DFT results

* θ-TaN(0001), with a full layer of NH in the places of the next N: r2SCAN on r2SCAN+rVV10 geometries (remark: an idealized termination) work function φ 3.0 eV
* RhSi [Pnma], (101) surface, outer planes as cut: Si/Si/Si/Si at depths of 0.0/0.5/1.6/2.0 Å, axes: 5.6 × 3.1 × 6.4 Å: rev-vdW-DF2 (remark: not checked against measurements; the surface reconstructs far from this termination) work function φ 4.9 eV
* hexagonal tantalum silicide TaSi2(10-10) surface [P6422], outer planes as cut: Ta/Si2/Si/Ta2 at depths of 0.0/0.7/1.3/2.1 Å: r2SCAN+rVV10//rev-vdW-DF2 (remark: not checked against measurements) work function φ 3.9 eV [observed: TaSi2 (P6222): work function 4.71 eV (298 K)]
* cubic Ir(111) surface [Fm-3m]: RPBE//rev-vdW-DF2 (remark: not checked against measurements) work function φ 5.3 eV [observed: Ir (fcc, Fm-3m): work function 5.76 eV (single crystal, (111) face, field emission retarding potential)]
* tetragonal platinum silicide Pt2Si(103) surface [I4/mmm], outer planes as cut: Pt/Pt/Si/Pt at depths of 0.0/0.9/1.3/1.8 Å, axes: 4.0 × 4.0 × 6.0 Å: RPBE//rev-vdW-DF2 (remark: not checked against measurements) work function φ 5.1 eV [observed: Pt2Si (I4/mmm): work function 5.6 eV (approximate mid-value of reported values)]
* cobalt silicide CoSi2, (221) facet, fluorite-type, no reconstruction, stepped surface with (111) terraces ending in a full Si-Co-Si layer, edge termination ranked second in stability by PBEsol at the midpoint of the chemical potential range, minimum coordination number 4 (on Si), 1 extra Si atom per period with respect to the crystal and its terraces: RPBE on rescaled PBEsol geometries (remark: not checked against measurements) work function φ 5.0 eV
* orthorhombic titanium silicide TiSi(210) surface [Pnma], outer planes as cut: Si2/Ti2/Ti2/Si2 at depths of 0.0/0.1/0.6/0.8 Å, axes: 6.5 × 3.6 × 5.0 Å: RPBE//rev-vdW-DF2 (remark: not checked against measurements) work function φ 4.3 eV
* 2 ML of pseudomorphic Ir on Rh(111): r2SCAN+rVV10 (remark: the program warned about an electronic state; the slab's magnetism may be an artefact; the added element's arrangement is assumed) work function φ 5.6 eV